Calculated properties

compound, symmetry, system, functional, remark, result
monoclinic NaAgGa2S4, "C2/m, no. 12", pressure: 1 GPa, PET-OMat-S (machine-learned potential), -, volume 18.5 Å³ per atom
hexagonal SbB5N6, "P-6m2, no. 187", -, r²SCAN+rVV10, -, electronic DOS in a window of about ±0.4 eV centered on the Fermi energy 0.148 states/eV per atom
monoclinic Pb8SeTe7, "C2/m, no. 12", "ε = +1.6% along [010], all other strain components zero", DFT-LDA, -, hole eff. mass (directional harmonic avg.) 0.080 m_e; strain energy per atom 2.191 meV per atom; uniaxial tensile stress (negative in compression) 1.376 GPa
Sr2ScNbO6, P4/mmm, -, DFT (PBE), -, volume 13.7 Å³ per atom
rhombohedral GaInAsSb, "R3m, no. 160", under uniaxial strain of +1.5% in the [0001] direction, PBEsol+D3(BJ), -, volume 27.7 Å³ per atom
trigonal VNbSe2S2, "P3m1, no. 156", -, DFT-LDA, -, magnetic moment per atom 0.11 μ_B/atom
trigonal Au2Cu2In, "P3m1, no. 156", -, WC, -, electronic DOS in a window of about ±0.2 eV centered on the Fermi energy 0.292 states/eV per atom
PbSrTi2O6, Pmm2, -, PBEsol+U, doubtful, conduction-band effective mass 1.06 m_e
WMoS4, -, "two-dimensional crystal, under an in-plane biaxial strain of -1.5%", HSE06@PBE, -, theoretical bandgap energy 2.39 eV
TaVO5, P21/m, -, DFT (r2SCAN), -, conduction-band effective mass 2.83 m_e
LiFe2Co3O8, R3m, -, DFT (r2SCAN), -, maximum spin magnetic moment on a single atom 4.040 μB
Ba2YTaO6, Fm-3m, "+2% uniaxial strain along [110], other dimensions held", DFT (PBE), -, "frequency of the lowest Γ-point optical mode (negative values denote imaginary frequencies) -80.54 cm-1; average high-frequency dielectric constant 4.601; n_avg (long-wavelength limit, mean over directions) 2.145"
cubic Al3Fe, "Pm-3m, no. 221", -, PBE+SOC, doubtful, theoretical bandgap energy 0.00 eV
rhombohedral WReS2Se2, "R3m, no. 160", -, DFT-LDA, doubtful: it includes the strain energy of another functional's geometry, formation energy from the elements -0.56 eV atom⁻¹
hexagonal barium hydride, -, -, DFT-LDA, doubtful: it includes the strain energy of another functional's geometry, ΔE (vs. Pnma phase) -0.82 meV per atom
tetragonal CdSnO2, "P4mm, no. 99", -, r²SCAN+D3(BJ), -, volume 16.6 Å³ per atom